Calculated properties

[HSE] Pt3NiAl5 (P3m1): calculated band gap = 0.00 eV
[N12] Nb3Se4 (P63/m): mean density of states in a window of roughly ±0.4 eV centred on EF = 0.474 states/eV per atom
[SG4] ScSe (P63/mmc), neutral Se vacancy (site 1 of 2), 32-atom cell, Sc-rich: E_f = 0.56 eV
[HISS] (11-20)-oriented Cd2Zn3S2Te3 surface (R3m), thickness t = 4.2 Å: CBM depth below vacuum = 2.98 eV
[r²SCAN+rVV10] (100)-oriented ordered Sn1.5Ge2.5C surface (Imm2), thickness t = 7.7 Å: vacuum work function = 4.56 eV
[HSE] HfZrCSb (P-3m1), neutral Hf vacancy, 32-atom cell, from the pure elements (remark: doubtful: it includes the strain energy of another functional's geometry): E_f = 3.95 eV
[LDA] TaMoNiAl (F-43m), (110) surface, 8.7 Å film: vacuum work function = 4.42 eV
[r²SCAN+D3(BJ)-ATM] Ba2TiRuO6 (P4/mmm), neutral oxygen vacancy defect (next to 2 Ru), 40-atom host supercell: mean density of states in a window of roughly ±0.4 eV centred on EF = 0.241 states/eV per atom, spin polarization P close to the Fermi level = -4.03 %, M_tot per cell = 5.62 Bohr magnetons, maximum spin magnetic moment on a single atom = 1.308 Bohr magnetons
[GGA-PBEsol] Ir2S3 (iridium(III) sulfide) (Pbcn): electron band mass = 0.71 mₑ
[GGA-PBEsol] L12 Pt3Sn (Pm-3m), (111) surface, 4.6 Å film: mean density of states in a window of roughly ±0.2 eV centred on EF = 1.011 states/eV per atom
[LDA] MgV4O10 (Amm2), chromium-for-vanadium substitution (8-fold site), 25% Cr substitution: mean density of states in a window of roughly ±0.4 eV centred on EF = 0.271 states/eV per atom, spin polarization P close to the Fermi level = 35.83 %, M_tot per cell = 2.233 Bohr magnetons, maximum spin magnetic moment on a single atom = 0.539 Bohr magnetons
[GGA-PBEsol] GeCr2VSe4S2 (P1): average volume per atom = 18.9 Å³/atom
[rVV10] AgS2 (Fmmm), ultrathin sheet, 1-layer-thick film: cleavage energy Ecl = 0.39 J/m2
[PET-OMat-S (machine-learned potential)] (11-20)-oriented Ta2V2CN3 surface (P3m1), thickness t = 6.2 Å: surface energy σ = 1.36 J/m2
[LDA] CdGa4O7 (C2/c), nickel-for-gallium substitution (site 2 of 2), 1 in every 8 substituted (remark: doubtful: it includes the strain energy of another functional's geometry): ΔE_sub = 4.40 eV
[N12] Hf2AlC MAX phase (P63/mmc), (11-20) surface, 8.1 Å film (remark: doubtful: it includes the strain energy of another functional's geometry): surface energy σ = 2.63 J/m2